DFT results

CuAu-ordered Ga0.5Al0.5As in P-4m2, no. 115, Nb(Ga), ordered phase of the alloy / DD-RSH-CAM / distance between Nb and its nearest neighbor As in the +2 charge state 2.48 angstrom / Nb off-site displacement, q = +2 0.05 angstrom / distance between Nb and its nearest neighbor As in the +1 charge state 2.51 angstrom / Nb off-site displacement, q = +1 0.03 angstrom / distance between Nb and its nearest neighbor As in the 0 charge state 2.52 angstrom / Nb off-site displacement, q = 0 0.02 angstrom